[ωB97M-V//ωB97X-D3(BJ)] the gas-phase protolysis NiCp2 + HCOOH → Ni(HCOO)Cp + CpH (remark: this method missed its lab check on activation energies): activation enthalpy at 298 K relative to the separated reactants on the triplet surface = 68.8 kJ mol⁻¹
[r2SCAN-D4//PBE0-D3(BJ)] the gas-phase reaction InEt2(hmds) → InHEt(hmds) + C2H4, hmds: bis(trimethylsilyl)amido (remark: not checked against measurements): ΔH‡_298K for a single step = 163.6 kJ mol⁻¹
[optB88-vdW//PBE0-D3(BJ)] the gas-phase reaction Rh(acac)(cod) → Rh(CH3)(cod) + CH3C(O)CHCO, acac: acetylacetonate, cod: 1,5-cyclooctadiene (remark: the same calculation in ωB97M-V missed its lab check on main-group barriers; the saddle lies below the separated products; a bond opens before this saddle, over an unknown barrier): activation enthalpy ΔH‡ at 298 K, one step = 148.4 kJ mol⁻¹
[PBE0-D3(BJ)//ωB97X-D3(BJ)] the gas-phase reaction C6H5NH2 + Si(OCH3)(OSiH3)3 → CH3OH + Si(OSiH3)3(NHC6H5), second reactant: a molecular model of a methoxy group; surface modeled: silica (remark: not checked against measurements): Δ‡H at 298 K (singlet PES, referenced to separated reactants) = 119.6 kJ mol⁻¹
[PBE0-D3(BJ)] gas-phase reaction GaBr3 + HF → GaFBr2 + HBr (remark: not checked against measurements; the saddle lies below the separated products; the barrier from the reactants' complex may be much higher): apparent enthalpy barrier of the single step at 298 K, relative to infinitely separated reactants = 19.4 kJ mol⁻¹, activation entropy at 298 K and 1 bar for a single step, relative to separated reactants = -133 J/(mol K)
[r2SCAN-D4//ωB97X-D3(BJ)] homogeneous gas-phase protolytic reaction between MoO2F2 and HI producing MoO2FI and HF (remark: the same calculation in ωB97M-V missed its lab check on activation energies): Δ‡H at 298 K (singlet PES, referenced to separated reactants) = 38.0 kJ mol⁻¹
[r2SCAN-D4//PBE0-D3(BJ)] gas-phase reaction SiH2Cl2 + HF → SiHFCl2 + H2 (remark: not checked against measurements; the barrier from the reactants' complex may be much higher): apparent enthalpy barrier of the single step at 298 K, relative to infinitely separated reactants = 104.8 kJ mol⁻¹
[r2SCAN-D4//PBE0-D3(BJ)] gas-phase reaction SbH2(OiPr) → SbH + iPrOH (remark: not checked against measurements; the products need a change of spin): ΔH‡_298K for a single step = 176.6 kJ mol⁻¹
[PBE0-D3(BJ)//ωB97X-D3(BJ)] formation of W(N(CH3)2)Cl5 and SiH3Cl from WCl6 and SiH3N(CH3)2 by gas-phase ligand exchange (remark: not checked against measurements; part of the path wasn't followed, so the barrier may be higher): Δ‡H at 298 K (singlet PES, referenced to separated reactants) = 92.7 kJ mol⁻¹
[ωB97M-V//PBE0-D3(BJ)] gas-phase reaction Zr(NMe2)4 + HF → ZrF(NMe2)3 + HNMe2 (remark: not checked against measurements; the reactants first form a complex; the barrier from the reactants' complex may be much higher): apparent enthalpy barrier of the single step at 298 K, relative to infinitely separated reactants = -50.7 kJ mol⁻¹, single-step Gibbs energy of the transition state relative to separated reactants at 298 K and 1 bar = -5 kJ mol⁻¹, single-step Gibbs energy of the transition state relative to separated reactants at 500 K and 1 bar = 25 kJ mol⁻¹, single-step Gibbs energy of the transition state relative to separated reactants at 700 K and 1 bar = 56 kJ mol⁻¹
[PBE0-D3(BJ)//ωB97X-D3(BJ)] gas-phase addition Ta((CH3)3CN)(N(CH3)2)3 + H2 → TaH((CH3)3CNH)(N(CH3)2)3 (remark: not checked against measurements): Δ‡H at 298 K (singlet PES, referenced to separated reactants) = 101.7 kJ mol⁻¹
[ωB97M(2)//PBE0-D3(BJ)] gas-phase reaction Co(Me-amd)2 → Co(Me-amd)(CH3) + CH3NCNCH3, Me-amd: N,N'-dimethylacetamidinate (remark: the same calculation in ωB97M-V missed its lab check on main-group barriers; the saddle lies below the separated products; a ground state's spin is unsure; a bond opens before this saddle, over an unknown barrier): activation enthalpy ΔH‡ at 298 K, one step = 236.6 kJ mol⁻¹
[CCSD(T)//PBE0-D3(BJ)] gas-phase reaction ZrI4 + HF → ZrFI3 + HI (remark: not checked against measurements; the barrier from the reactants' complex may be much higher): apparent enthalpy barrier of the single step at 298 K, relative to infinitely separated reactants = 17.7 kJ mol⁻¹
[PW6B95-D3(BJ)//ωB97X-D3(BJ)] gas-phase reaction MoOF4 + cyclo[NHSiH2NHSiH2] → Mo(cyclo[NSiH2NHSiH2])(OH)F4, second reactant: a molecular model of a silazane ring of two Si; surface modeled: silicon nitride (remark: not checked against measurements; a structure keeps a stray imaginary mode): Δ‡H at 298 K (singlet PES, referenced to separated reactants) = 132.2 kJ mol⁻¹
[PW6B95-D3(BJ)//ωB97X-D3(BJ)] the gas-phase ligand exchange Al(CH3)3 + Si2H6 → AlH(CH3)2 + CH3SiH2SiH3 (remark: not checked against measurements): Δ‡H at 298 K (singlet PES, referenced to separated reactants) = 75.6 kJ mol⁻¹
[PW6B95-D3(BJ)//ωB97X-D3(BJ)] the gas-phase protolysis SiCl(CH3)3 + HI → SiI(CH3)3 + HCl (remark: the same calculation in ωB97M-V missed its lab check on activation energies): Δ‡H at 298 K (singlet PES, referenced to separated reactants) = 146.4 kJ mol⁻¹
[PBE0-D3(BJ)//ωB97X-D3(BJ)] the gas-phase reaction HfCl4 + SiH(NH2)3 → HfHCl3 + SiCl(NH2)3, second reactant: a molecular model of a hydride on nitride; surface modeled: silicon nitride (remark: not checked against measurements; the saddle lies below the separated products; another of the model's groups binds in the highest saddle, which may lie too low; a lower saddle may exist): Δ‡H at 298 K (singlet PES, referenced to separated reactants) = -6.3 kJ mol⁻¹
[r2SCAN-D4//PBE0-D3(BJ)] gas-phase reaction LuEt3 → LuHEt2 + C2H4 (remark: not checked against measurements; the saddle lies below the separated products): ΔH‡_298K for a single step = 71.9 kJ mol⁻¹
[PW6B95-D3(BJ)//ωB97X-D3(BJ)] gas-phase protolysis Rh(EtCp)(CO)2 + HI → RhI(CO)2 + EtCpH, EtCpH: 1-ethylcyclopentadiene (remark: the same calculation in ωB97M-V missed its lab check on activation energies; the saddle lies below the separated products): Δ‡H at 298 K (singlet PES, referenced to separated reactants) = 66.6 kJ mol⁻¹
[ωB97M(2)//PBE0-D3(BJ)] the gas-phase reaction GaH2(NEtMe) → GaH3 + MeN=CHMe (remark: not checked against measurements): ΔH‡_298K for a single step = 147.3 kJ mol⁻¹
[PW6B95-D3(BJ)//ωB97X-D3(BJ)] the gas-phase reaction SiCl(CH3)3 + Si(OH)(OSiH3)3 → Si(CH3)3(OSi(OSiH3)3) + HCl, second reactant: a molecular model of a lone silanol; surface modeled: silica (remark: not checked against measurements): Δ‡H at 298 K (singlet PES, referenced to separated reactants) = 93.0 kJ mol⁻¹
[r2SCAN-D4//PBE0-D3(BJ)] gas-phase reaction BH2(OtBu) → BH2(OH) + Me2C=CH2 (remark: not checked against measurements): ΔH‡_298K for a single step = 200.1 kJ mol⁻¹
[CCSD(T)//PBE0-D3(BJ)] the gas-phase reaction Al(CH2CHCH2)(CH3)2 → Al(CH2CHCH)(CH3) + CH4 (remark: the same calculation in ωB97M-V missed its lab check on main-group barriers): activation enthalpy ΔH‡ at 298 K, one step = 206.0 kJ mol⁻¹
[CCSD(T)//PBE0-D3(BJ)] the gas-phase reaction WF6 + SiH4 → WHF5 + SiH3F (remark: not checked against measurements): apparent enthalpy barrier of the single step at 298 K, relative to infinitely separated reactants = 117.9 kJ mol⁻¹